DFT results

compound  space group  system  functional  remark  result
ZrSiO4  I41/amd  vacancy of Si, net spin 1 μB at charge -3 and 0 μB at charge -4  HISS  one charge is never the lowest (negative U); such barriers missed their lab check, and real ones can be far lower  classical thermal barrier for electron capture from the 1D configuration-coordinate model, starting charge state -3 0.67 eV; Marcus barrier for conduction-band electron capture by the -3 charge state 0.60 eV; Marcus activation energy for hole capture by the defect in charge state -4 0.41 eV
rhombohedral LAO  R-3c  hydrogen at an interstitial site, μ_tot(q = 0) = 1 μB, μ_tot(q = -1) = 0 μB  DFT-HSE06  one charge is never the lowest (negative U); one vibration describes it poorly; from an extrapolated curve; such barriers missed their lab check, and real ones can be far lower  classical thermal barrier for electron capture from the 1D configuration-coordinate model, starting charge state 0 0.00 eV
IGZO  P2/m  nitrogen–vacancy complex (N_O–V_Zn), ordered cation arrangement, at the O site with 2 Ga and 2 Zn nearest neighbours, mean distance 1.99 Å, net magnetization 1 μB in charge state +2 and 2 μB in charge state +1, metastable structure in charge state +2  HISS  the same atoms are lower as another defect; from an extrapolated curve; such barriers missed their lab check, and real ones can be far lower  classical thermal barrier for electron capture from the 1D configuration-coordinate model, starting charge state +2 0.01 eV
cassiterite (stannic oxide)  -  cobalt incorporated on the tin sublattice, μ_tot(q = +1) = 2 μB, μ_tot(q = 0) = 1 μB  DFT-r2SCAN  the spin is unsure; one charge would lose its carrier to a band; such barriers missed their lab check, and real ones can be far lower  classical thermal barrier for electron capture from the 1D configuration-coordinate model, starting charge state +1 0.69 eV; ΔEb for hole capture, q = 0 (classical, from potential energy curves along the configuration coordinate) 0.16 eV